- V2MoCr in Fm-3m, Nb_Mo center, 1 in 8: BLYP (remark: doubtful: it includes the strain energy of another functional's geometry) substitution energy E_sub 0.6 eV
- Sr2MgAu4Ge3 in C222, Sn_Ge center (4-fold site), 1 in 9: PBEsol substitution energy E_sub -0.3 eV
- HfTi4NbN6 in P4mm, V substituting for Hf, 1 in 4: PBEsol substitution energy E_sub 1.2 eV
- InGa3Sb4 in Pm, Si_Ga center (site 2 of 3), 1 in 12: HSE06 (remark: doubtful) substitution energy E_sub 1.8 eV